Simulation summary

formula & case & method & remark & O-O bond length [Å] & highest harmonic wavenumber of the defect's atoms, with the host held [cm-1] & mean Bader charge of that O [e] \\
\hline
interstitial O$_{2}$ in a-InGaZnO with In:Ga:Zn = 3:1:2 & charge -2, as a peroxide ion, with O bonded to Zn at 2.02 Å, Zn at 2.04 Å, Zn at 2.10 Å, and O bonded to In at 2.14 Å & r²SCAN & a learned potential made the glass & 1.505 & 822 & -0.71 \\
interstitial O in a-InGaZnO$_{4}$ at a reduced density of 4.75 g/cm³ & charge 0, as a peroxide ion, with O bonded to Ga at 1.91 Å, Zn at 2.03 Å, and O bonded to Ga at 1.89 Å, Zn at 2.20 Å & r²SCAN & a learned potential made the glass & 1.468 & 928 & -0.70 \\
oxygen interstitial defect in amorphous In-Ga-Zn oxide of metal composition In:Ga:Zn = 2:1:1 & charge 0, as a peroxide ion, with O bonded to In at 2.25 Å, In at 2.34 Å, and O bonded to In at 2.23 Å, In at 2.29 Å, In at 2.30 Å & r²SCAN & a learned potential made the glass & 1.515 & 829 & -0.74 \\
interstitial O$_{2}$ in a-InGaZnO with In:Ga:Zn = 2:1:3 & charge 0, as a triplet O2 molecule, with O bonded to In at 2.63 Å, and O bonded to no metal & r²SCAN & a learned potential made the glass & 1.227 & 1420 & -0.12 \\
interstitial oxygen in amorphous indium gallium oxide (In:Ga = 1:2) & charge 0, as a peroxide ion, with O bonded to Ga at 1.95 Å, In at 2.25 Å, and O bonded to Ga at 1.97 Å, In at 2.30 Å & r²SCAN & a learned potential made the glass & 1.455 & 945 & -0.71 \\
oxygen interstitial defect in amorphous In-Ga-Zn oxide of metal composition In:Ga:Zn = 1:2:1 & charge 0, as a peroxide ion, with O bonded to Zn at 2.04 Å, Zn at 2.04 Å, Zn at 2.05 Å, and O bonded to Ga at 2.01 Å, In at 2.20 Å & r²SCAN & a learned potential made the glass & 1.472 & 898 & -0.70 \\
self-trapped holes (a peroxide at charge +2) in amorphous In-Ga-Zn oxide (In:Ga:Zn = 1:1:2) & charge +2, as a peroxide ion, with O bonded to Ga at 1.89 Å, Zn at 2.08 Å, and O bonded to Zn at 2.15 Å, In at 2.17 Å, In at 2.37 Å & r²SCAN & a learned potential made the glass; the holes would rather be in the valence band & 1.492 & 841 & -0.70 \\
an interstitial O2 molecule in amorphous In2O3 & charge 0, as a triplet O2 molecule, with O bonded to no metal, and O bonded to no metal & r²SCAN & a learned potential made the glass & 1.217 & 1488 & -0.08 \\
interstitial molecular O$_{2}$ in amorphous indium zinc oxide (In:Zn = 5:1) & charge -2, as a peroxide ion, with O bonded to In at 2.30 Å, In at 2.34 Å, and O bonded to In at 2.21 Å, In at 2.23 Å, In at 2.52 Å & r²SCAN & a learned potential made the glass & 1.479 & 863 & -0.71 \\
interstitial molecular O$_{2}$ in amorphous indium zinc oxide (In:Zn = 1:3) & charge 0, as a triplet O2 molecule, with O bonded to no metal, and O bonded to Zn at 2.30 Å & r²SCAN & a learned potential made the glass & 1.219 & 1455 & -0.10 \\
interstitial oxygen in amorphous indium gallium oxide (In:Ga = 1:5) & charge 0, as a peroxide ion, with O bonded to Ga at 1.93 Å, Ga at 2.01 Å, and O bonded to Ga at 1.94 Å, Ga at 2.18 Å & r²SCAN & a learned potential made the glass & 1.461 & 930 & -0.71 \\
oxygen interstitial defect in amorphous In-Ga-Zn oxide of metal composition In:Ga:Zn = 4:1:1 & charge 0, as a peroxide ion, with O bonded to In at 2.12 Å, In at 2.29 Å, and O bonded to Ga at 2.07 Å, In at 2.17 Å, In at 2.49 Å & r²SCAN & a learned potential made the glass & 1.499 & 841 & -0.70 \\
an interstitial O2 molecule in amorphous In-Ga-Zn oxide (In:Ga:Zn = 3:1:1) & charge -1, as a superoxide ion, with O bonded to no metal, and O bonded to In at 2.35 Å, In at 2.53 Å & r²SCAN & a learned potential made the glass; in a larger cell the conduction band may take its electrons & 1.322 & 1170 & -0.40 \\
interstitial oxygen in amorphous indium zinc oxide (In:Zn = 1:2) & charge 0, as a peroxide ion, with O bonded to Zn at 1.94 Å, In at 2.29 Å, In at 2.55 Å, and O bonded to Zn at 1.99 Å, In at 2.18 Å & r²SCAN & a learned potential made the glass & 1.485 & 858 & -0.70 \\
interstitial O in amorphous Ga-Zn oxide (Ga:Zn = 1:1) & charge 0, as a peroxide ion, with O bonded to Zn at 1.96 Å, Zn at 1.98 Å, and O bonded to Ga at 1.91 Å, Zn at 2.17 Å & r²SCAN & a learned potential made the glass & 1.504 & 842 & -0.71 \\
interstitial O$_{2}$ in a-InGaZnO with In:Ga:Zn = 1:3:6 & charge -2, as a peroxide ion, with O bonded to Zn at 1.92 Å, Ga at 1.93 Å, and O bonded to Zn at 1.98 Å, In at 2.27 Å & r²SCAN & a learned potential made the glass & 1.469 & 905 & -0.71 \\
interstitial molecular O$_{2}$ in amorphous gallium zinc oxide (Ga:Zn = 2:1) & charge -2, as a peroxide ion, with O bonded to Ga at 2.10 Å, Ga at 2.18 Å, and O bonded to Zn at 1.96 Å, Zn at 1.98 Å & r²SCAN & a learned potential made the glass & 1.481 & 858 & -0.72 \\
interstitial molecular O$_{2}$ in amorphous indium zinc oxide (In:Zn = 2:1) & charge -2, as a peroxide ion, with O bonded to Zn at 2.12 Å, Zn at 2.12 Å, and O bonded to Zn at 1.94 Å, In at 2.26 Å & r²SCAN & a learned potential made the glass & 1.502 & 818 & -0.71 \\
interstitial O$_{2}$ in a-InGaZnO with In:Ga:Zn = 1:3:2 & charge -1, as a superoxide ion, with O bonded to Ga at 2.10 Å, and O bonded to no metal & r²SCAN & a learned potential made the glass & 1.336 & 1137 & -0.42 \\
interstitial O in amorphous In-Zn oxide (In:Zn = 1:1) & charge 0, as a peroxide ion, with O bonded to Zn at 1.99 Å, Zn at 2.16 Å, In at 2.21 Å, and O bonded to Zn at 2.12 Å, Zn at 2.19 Å, In at 2.30 Å & r²SCAN & a learned potential made the glass & 1.489 & 845 & -0.72 \\
oxygen interstitial defect in amorphous In-Ga-Zn oxide of metal composition In:Ga:Zn = 3:2:1 & charge 0, as a peroxide ion, with O bonded to Ga at 1.89 Å, Ga at 2.06 Å, and O bonded to Ga at 2.08 Å, In at 2.15 Å, In at 2.34 Å & r²SCAN & a learned potential made the glass & 1.448 & 938 & -0.71 \\
interstitial molecular O$_{2}$ in amorphous indium gallium oxide (In:Ga = 3:1) & charge -1, as a superoxide ion, with O bonded to In at 2.50 Å, and O bonded to In at 2.18 Å & r²SCAN & a learned potential made the glass; in a larger cell the conduction band may take its electrons & 1.320 & 1168 & -0.39 \\
oxygen interstitial defect in amorphous In-Ga-Zn oxide of metal composition In:Ga:Zn = 5:1:3 & charge 0, as a peroxide ion, with O bonded to Ga at 2.03 Å, Zn at 2.14 Å, In at 2.37 Å, and O bonded to Zn at 2.13 Å, Zn at 2.21 Å, In at 2.31 Å & r²SCAN & a learned potential made the glass & 1.499 & 826 & -0.72 \\
interstitial molecular O$_{2}$ in amorphous indium zinc oxide (In:Zn = 1:5) & charge -2, as a peroxide ion, with O bonded to Zn at 1.97 Å, Zn at 2.00 Å, Zn at 2.22 Å, and O bonded to Zn at 1.98 Å, Zn at 2.08 Å & r²SCAN & a learned potential made the glass; in a larger cell the conduction band may take its electrons & 1.470 & 894 & -0.72 \\
self-trapped holes (a peroxide at charge +2) in amorphous In-Ga-Zn oxide (In:Ga:Zn = 5:1:6) & charge +2, as a peroxide ion, with O bonded to Zn at 1.95 Å, Zn at 2.07 Å, and O bonded to In at 2.16 Å, Zn at 2.28 Å & r²SCAN & a learned potential made the glass; the holes would rather be in the valence band & 1.504 & 821 & -0.70 \\
interstitial O in amorphous Ga2O3 & charge 0, as a peroxide ion, with O bonded to Ga at 1.93 Å, Ga at 1.96 Å, and O bonded to Ga at 2.03 Å, Ga at 2.12 Å & r²SCAN & a learned potential made the glass & 1.472 & 895 & -0.72 \\
O-O dimer formed by self-trapped holes (peroxide, defect charge +2) in an amorphous oxide with cation ratio In:Ga:Zn = 1:1:4 & charge +2, as a peroxide ion, with O bonded to Zn at 2.11 Å, Zn at 2.14 Å, and O bonded to Zn at 2.02 Å, Zn at 2.06 Å, In at 2.35 Å & r²SCAN & a learned potential made the glass; the holes would rather be in the valence band & 1.505 & 790 & -0.71 \\
interstitial O$_{2}$ in a-InGaZnO with In:Ga:Zn = 2:3:1 & charge -2, as a peroxide ion, with O bonded to Ga at 1.95 Å, and O bonded to Ga at 2.11 Å, In at 2.16 Å, In at 2.29 Å & r²SCAN & a learned potential made the glass & 1.475 & 878 & -0.72 \\
oxygen interstitial defect in amorphous In-Ga-Zn oxide of metal composition In:Ga:Zn = 1:4:1 & charge 0, as a peroxide ion, with O bonded to Ga at 1.92 Å, Ga at 1.95 Å, and O bonded to Zn at 2.07 Å, In at 2.25 Å & r²SCAN & a learned potential made the glass & 1.471 & 900 & -0.71 \\
self-trapped holes (a peroxide at charge +2) in amorphous Ga-Zn oxide (Ga:Zn = 1:2) & charge +2, as a peroxide ion, with O bonded to Zn at 1.94 Å, Zn at 1.95 Å, and O bonded to Ga at 1.92 Å, Zn at 2.15 Å & r²SCAN & a learned potential made the glass; the holes would rather be in the valence band & 1.490 & 867 & -0.70 \\
interstitial molecular O$_{2}$ in amorphous indium gallium oxide (In:Ga = 1:1) & 0 charge state, spin-triplet O$_{2}$ molecule, neither O coordinated to a metal & r²SCAN & a learned potential made the glass & 1.212 & 1533 & -0.06 \\
interstitial molecular O$_{2}$ in amorphous gallium zinc oxide (Ga:Zn = 1:5) & charge 0, as a triplet O2 molecule, with O bonded to Zn at 2.49 Å, and O bonded to no metal & r²SCAN & a learned potential made the glass & 1.211 & 1545 & -0.06 \\